Crystal	Space group	System	Functional	Remark	Result
thiophene adsorbed on Si(100)-(2×1), with one OH and one H on each dimer, and every OH on the same side of the row	-	coverage 0.85 per nm², intact	RPBE-D3//r2SCAN+rVV10	not checked against measurements	energy of adsorption, negative when adsorption is favorable -0.42 eV
Ni(Me-amd) adsorbed on Al/Ni-terminated NiAl(110) precovered with 4.9 CN per nm²	-	1.64 nm² cell, Me-amd: N,N'-dimethylacetamidinate	rev-vdW-DF2	-	internal Ni-C bond length of the adsorbate 2.26 angstrom; C–C bond length in the adsorbate 1.50 angstrom
nitrogen incorporated in place of oxygen in an amorphous Ga-Zn-O network (Ga-to-Zn ratio of 5 to 1)	-	site: O, original bonds: O–Ga 1.81 Å, O–Ga 1.84 Å, O–Zn 2.08 Å	HISS	a learned potential made the glass; not checked against measurements, and a related check on crystals missed; one site in one model	(+/-) CTL below the CBM 2.09 eV; (+/-) CTL above the VBM 2.24 eV
0.5 ML O(3-fold hollow)/Mo(110)-(2×1)	-	surface Mo atom (bonded to O and 10 Mo, and to O and C of the adsorbate; 1.1 Å below the adsorbate-free surface's top heavy atom) beside intact adsorbed W(CO)6, surface coverage 0.89 nm⁻²	r2SCAN on r2SCAN+rVV10 geometries	at best metastable, as a reacted form is lower	Mo Bader charge (ground state) 0.66 e; Bader charge on Mo in the core-hole state, including the charge of the hole 0.21 e
cubic gold	Fm-3m	free-standing 1.56 nm diameter [100] nanowire, 45 atoms per period	PBEsol on rescaled r2SCAN geometries	-	DOS at E_F 0.255 states/(eV atom)
gas-phase dipolar dissociation e⁻ + MnF → Mn⁺ + F⁻ + e⁻	-	-	B2GP-PLYP-D3(BJ)//ωB97X-D3(BJ)	not checked against measurements	thermodynamic threshold energy at 0 K 8.51 eV
hexagonal gallium mononitride	-	B-for-N substitution (BN), q = +4, B displaced from the lattice site on relaxation, similar to a vacancy–interstitial complex	r²SCAN	rough, as a distortion around the defect is nearly unstable	longitudinal force constant between B and each of the 3 nearest N atoms neighboring it or its starting site 13.9 eV/Å²; longitudinal force constant between B and each of the 3 nearest Ga atoms neighboring it or its starting site 7.1 eV/Å²; radial force constant for the 4th to 5th shortest B–Ga contacts (counting Ga atoms neighbouring B or its unrelaxed site) 2.9 eV/Å²; stretching constant k(B–Ga) for the 6th nearest Ga among atoms neighboring B or its starting site 0.3 eV/Å²; stretching constant k(B–Ga) for the 7th nearest Ga among atoms neighboring B or its starting site 0.1 eV/Å²
bare amorphous InGaZnO4	-	N atom (in C2H6N; bonded to 2 C, and to Ga of the surface) of reacted ZrCp(NMe2)3 (split into C9H17N2Zr (on O and Zn) and C2H6N (on Ga)), coverage 0.86 per nm²	r2SCAN+rVV10	one small patch, and a learned potential made the glass; other products may be lower	d_min(N–C) 1.45 angstrom; distance from N to its farthest bonded C neighbor 1.46 angstrom; interatomic distance of the N-Ga bond (adsorbate to substrate) 1.86 angstrom; Δz above the uppermost heavy atom of the adsorbate-free surface -0.2 angstrom